Task: estimate the HSE06 hybrid DFT result for the F interstitial in CuAu-ordered Ga<sub>0.5</sub>Al<sub>0.5</sub>As (alloy with ordered site occupancies).
Answer: distance from the F atom to its nearest neighbour, Al (charge +1) 1.76 Å and distance from the F atom to its nearest neighbour, Al (charge -1) 1.93 Å

Task: estimate the r2SCAN meta-GGA result for the F interstitial in YAl<sub>3</sub>N<sub>4</sub> (Cm) (alloy with ordered site occupancies) (remark: the guest may have taken a host atom's site).
Answer: distance from the F atom to its nearest neighbour, Al (charge +2) 1.94 Å and distance from the F atom to its nearest neighbour, Al (charge +1) 1.95 Å

Q: What does r2SCAN meta-GGA give for F substituting for O in sapphire (aluminum oxide)?
A: The distance from the F atom to its nearest neighbour, Al (charge -1) is 1.75 Å and the displacement of the F atom from the lattice site (charge -1) is 1.18 Å.

Task: estimate the r2SCAN meta-GGA result for the F interstitial in zinc blende aluminum arsenide (F-43m).
Answer: distance from the F atom to its nearest neighbour, Al (charge +1) 1.75 Å and distance from the F atom to its nearest neighbour, Al (charge -1) 2.07 Å